Computed values

Q: What does r²SCAN+rVV10 give for the band of the umbrella of GeH3 bonded to Ge (one mode per cell) at the reacting site after the step GeH4(g) → GeH3* + H* (at neighbouring atoms of two dimers in one row (bare Si and bare Ge)) on bare silicon (001) surface with a 2×1 reconstruction (cell area 2.4 nm²) (remark: the product may have lower forms)?
A: The harmonic wavenumber is 763 cm-1 and the harmonic wavenumber with D in place of H is 548 cm-1.

Task: estimate the r²SCAN+rVV10 result for the band of the umbrella of CH3 bonded to Si (3 modes per cell) at the reacting site after the step O-H* + SiMe3(NMe2) → O-SiMe3* + HNMe2 on 4H-SiC(0001) passivated with one OH group per surface silicon (cell area 1.0 nm²) (remark: an idealized termination; the product may have lower forms).
Answer: harmonic wavenumber (intensity-weighted mean) 1266 cm-1 and harmonic wavenumber with D in place of H 1002 cm-1

Q: What does rev-vdW-DF2 give for the band of the antisymmetric deformation of CH3 bonded to C (mixed with the scissor of CH2 bonded to two C; 2 modes per cell) at the reacting site after the step O-H* + Si(nPr)Cl3 → O-Si(nPr)Cl2* + HCl on α-cristobalite SiO2(101) slab bearing 4.9 single silanols (≡Si-OH) per square nanometer of surface (cell area 1.6 nm²) (remark: such values missed their lab check in r2SCAN+rVV10; the product may have lower forms)?
A: The harmonic wavenumber (intensity-weighted mean) is 1448 cm-1.

Task: estimate the r²SCAN+rVV10 result for the band of the antisymmetric Ti-N stretch of NH bonded to three Ti (mixed with the skeletal bend at NH bonded to three Ti; 6 modes per cell) on TiN(111), with a full layer of NH in the places of the next N (cell area 0.9 nm²) (remark: such values missed their lab check in r2SCAN+rVV10; an idealized termination; less sure, as it couples to atoms that were held).
Answer: harmonic wavenumber (intensity-weighted mean) 405 cm-1 and harmonic wavenumber with D in place of H 414 cm-1

Q: What does RPBE at r²SCAN's lattice give for C on Si's site next to P on Si's site in beta-Si3N4 [P63/m] (charge -3, C1 symmetry, local vibrational mode: the 2nd highest of 5 found about its light atoms, in a phonon gap) (remark: its lab check passed, but had no case like this; the defect has a further local mode, which wasn't calculated; further local modes may be missing)?
A: The harmonic wavenumber is 810 cm-1.

Q: What does HSE06 at r²SCAN's lattice give for a fluorine–hydrogen defect pair (F_{O}–H_{i}) in ordered Hf0.5Zr0.5O2 [Pc, #7] (polar orthorhombic phase, Hf and Zr in alternate (001) planes, charge 0, at a 3-fold site of O, C1 symmetry, local vibrational mode: the 3rd highest of 3)?
A: The harmonic wavenumber (96-site cell, one k-point) is 1073 cm-1.

Task: estimate the GGA-PBEsol result for the band of the bend of OH bonded to two Al (the 3rd highest in wavenumber of 4 such; 2 modes per cell) at the reacting site after the step O-H* + MoOCl4 → O-MoOCl3* + HCl on hydroxylated α-Al2O3(0001) (15.3 bridging OH/nm²) (cell area 1.4 nm²) (remark: such values missed their lab check in r2SCAN+rVV10; the product may have lower forms; less sure, as it couples to atoms that were held).
Answer: harmonic wavenumber (intensity-weighted mean) 818 cm-1

Task: estimate the PBEsol at r²SCAN's lattice result for Cu on Zn's site next to interstitial H in wurtzite ZnO [P63mc] (charge +1, Cs symmetry, local vibrational mode: the 3rd highest of 4, a bend or wag of H across its bond to O).
Answer: harmonic wavenumber 684 cm-1

Task: estimate the HSE06 at r²SCAN's lattice result for a germanium–lithium defect pair (Ge_{Ga}–Li_{Ga}) in wurtzite GaN [P63mc, #186] (charge -1, Cs symmetry, local vibrational mode: the highest of 8, mostly of atoms other than the defect's Li) (remark: may lie within the host's longitudinal optical band).
Answer: harmonic wavenumber 785 cm-1

Q: What does PBEsol at r²SCAN's lattice give for a hydrogen–oxygen defect pair (H_{i}–O_{i}) in indium gallium zinc oxide (InGaZnO4) [P2/m, #10] (Ga and Zn ordered in rows, charge +1, C1 symmetry, local vibrational mode: the 2nd highest of 4, a bend or wag of H across its bond to O)?
A: The harmonic wavenumber is 1046 cm-1.

Q: What does HSE06 at r²SCAN's lattice give for a carbon–silicon defect pair (C_{O}–Si_{Hf}) in monoclinic HfO2 [P21/c, #14] (charge -2, at a 4-fold site of O, C1 symmetry, local vibrational mode: the 2nd highest of 2, shared by the defect's Si and C) (remark: its lab check passed, but had no case like this; may lie within the host's longitudinal optical band)?
A: The harmonic wavenumber is 857 cm-1.

Q: What does PBEsol at r²SCAN's lattice give for a substitutional nitrogen impurity at the arsenic site (N_{As}) in zinc blende GaAs [F-43m, #216] (charge 0, Td symmetry, local vibrational mode: the only one, 3-fold degenerate)?
A: The harmonic wavenumber (64-site cell, one k-point) is 440 cm-1.

Task: estimate the GGA-PBEsol result for the band of the bend of NH bonded to Al and Hf (the higher in wavenumber of 2 such; one mode per cell) at the reacting site after the step N-H* + Hf(NEtMe)4 → N-Hf(NEtMe)3* + HNEtMe on AlN(10-10), with one NH2 on each top Al and one H on each top N (0.9 nm² cell) (remark: the product may have lower forms).
Answer: harmonic wavenumber 921 cm-1

Task: estimate the ωB97X-D3(BJ) result for gaseous SeBr2⁺ (doublet, cation of: selenium dibromide).
Answer: harmonic wavenumber (mode 1 of 3 in ascending order) 122 cm-1, harmonic wavenumber (mode 2 of 3 in ascending order) 358 cm-1 and harmonic wavenumber (mode 3 of 3 in ascending order) 365 cm-1

Task: estimate the ωB97X-D3(BJ) result for gaseous BHI2 (name: diiodoborane).
Answer: harmonic wavenumber (mode 1 of 6 in ascending order) 122 cm-1, harmonic wavenumber (mode 2 of 6 in ascending order) 524 cm-1, harmonic wavenumber (mode 3 of 6 in ascending order) 690 cm-1, harmonic wavenumber (mode 4 of 6 in ascending order) 724 cm-1, harmonic wavenumber (mode 5 of 6 in ascending order) 1006 cm-1 and harmonic wavenumber (mode 6 of 6 in ascending order) 2722 cm-1

Q: What does r²SCAN+rVV10 give for the band of the O-H stretch of OH bonded to two Zr (the higher in wavenumber of 2 such; one mode per cell) at the reacting site after the step O-H* + MoO2Cl2 → O-MoO2Cl* + HCl on hydroxylated (-111) surface of monoclinic ZrO2 with 4.5 bridging OH groups per nm² (cell area 1.3 nm²) (remark: such values missed their lab check in r2SCAN+rVV10; the product may have lower forms)?
A: The harmonic wavenumber is 3832 cm-1, the anharmonic wavenumber (Morse estimate) is 3646 cm-1 and the harmonic wavenumber with D in place of H is 2790 cm-1.